- Y4SnN2S (space group P-6m2), substitutional Te impurity at the S site, 1/4 substitution: DFT (PBEsol) average DOS within approximately ±0.4 eV of the Fermi level 0.325 states/eV per atom
- GaAlS2Se (space group Cm), (010) surface plane, slab thickness = 7.5 Å: HISS (remark: doubtful: it includes the strain energy of another functional's geometry) specific surface energy 0.39 J/m^2
- LaRhGa4Si2 (space group P4/mmm): DFT-LDA average DOS within approximately ±0.4 eV of the Fermi level 0.357 states/eV per atom
- HfZr4In (space group P2/m): r2SCAN meta-GGA a 4.458 angstrom, unit-cell parameter b 4.413 angstrom, length of lattice vector c 7.245 angstrom, mass density 8.060 g cm⁻³, mean nearest-neighbour (NN) spacing 3.136 angstrom, avg. distance from Hf to its 12 NNs 3.163 angstrom